1. PdMn8 [I4/mmm]: PET-OMat-S (machine-learned potential) B0 50 GPa
2. Ca2OBrI [C2/m]: SevenNet-l3i5 (machine-learned potential) B0 20 GPa
3. Ca2EuZn2Ga [I4/mmm]: DFT-PBEsol B0 40 GPa
4. Ga2AlSbAs2 [Cm]: DFT (r2SCAN) B0 66 GPa